Compound, Symmetry, System, Functional, Remark, Result, measured
chalcostibite copper antimony disulfide, Pnma, -, r²SCAN+rVV10, -, density 5.04 g/cc; energy above the convex hull of competing phases 2 meV per atom; crystal binding energy relative to isolated atoms 3.60 eV per atom, density 4.95 g/cm³ (chalcostibite)
cubic Ti3SiN4, Pm-3m, -, HSE, the magnetic order is undecided, largest local moment 0.38 μ_B; magnetization 0.00 T; E(lowest non-FM order) − E(FM) -15 meV per magnetic atom, -
Bi4In2S9, P-3c1, (01-11) surface, r²SCAN+rVV10, perhaps lowered by a distortion, surface formation energy 0.41 J m-2, -
rhombohedral InAsO3, R3m, -, "PBE0, of the electrons alone, at long wavelengths", -, optical anisotropy Δn 0.044; n 1.831, -
orthorhombic BaW2O6, Cmcm, -, r²SCANh, -, ΔEf -2.53 eV per atom, -
orthorhombic Hg3Ti2O7, Cmc21, -, the Wannier-Mott model (on r²SCAN's masses and permittivity), -, Eb (Wannier-Mott) 0.101 eV; Wannier exciton Bohr radius aX 9.7 Å, -
tetragonal CuBe2GaS4, I-4, -, DD-RSH-CAM with spin-orbit coupling, -, calculated bandgap 4.03 eV, -
SNAS (Sr3Al3NbSi2O14), -, -, r²SCAN, -, net magnetic moment μ 0.00 μ_B/atom, -
tetragonal Cs4O, I41/amd, (112) facet, r²SCAN+rVV10, -, vacuum work function 1.85 eV, -
rhombohedral RbY3S4, R-3m, spin-orbit: if heavy, r²SCAN, -, "phonon-limited resistivity along the most conductive direction at 300 K 59.20 μΩ·cm; electrical resistivity anisotropy ratio (max/min) 8.80; electrical resistivity due to phonon scattering at 77 K in the Ziman approximation, using r2SCAN with any correction for spin-orbit interaction 14.99 μΩ·cm; relative increase in electron-phonon resistivity with temperature at 300 K in r²SCAN (spin-orbit correction included, if any) 0.356 % per K; r2SCAN Drude scattering time τ of electrons at 300 K, including any SOC correction 5.2 fs; ħω_p (r2SCAN, incl. any SOC correction) 3.36 eV", -
triclinic Li4Mn3Ti2O10, P-1, -, r²SCAN+U, -, ω_max(Γ) without LO-TO splitting 725 cm⁻¹; fraction of the total IR intensity in the strongest line 13 %; maximum IR mode intensity 2232 km/mol per formula unit; ΣI_IR/V (all modes) 91.45 km/mol per Å³, -
cubic MnGa4, Im-3m, (321) facet, r²SCAN, -, surface formation energy 1.15 J m-2, -
Zr4WN4, I4/m, -, "the bands' velocities (r²SCAN, with PBEsol's spin-orbit correction)", -, "ħω_p (r2SCAN, incl. any SOC correction) 3.74 eV", -
cubic thorium hexaboride (ThB6), Pm-3m, -, r²SCAN, -, r2SCAN logarithmically averaged phonon energy ħω_log 27.7 meV; defect-free London length λL with the r2SCAN functional 35 nm; coherence length ξ of the defect-free superconductor calculated with the r2SCAN functional 8262 nm; electron–phonon coupling constant times mean square phonon energy in r2SCAN 1239 meV², -
rhombohedral RbScO2, R-3m, temperature: 300, HSE, -, "κL,c (300 K, BTE, HSE06) 5.93 W m⁻¹ K⁻¹", -
cubic Ti7NbN8, Fm-3m, -, r²SCAN, -, bulk modulus K 301 GPa, -